Computed values

crystal & symmetry & case & functional & magnetic moment per atom [μB per atom] \\
\hline
Co2PtPd & Pmmm & spins ferromagnetic & r²SCAN & 1.21 \\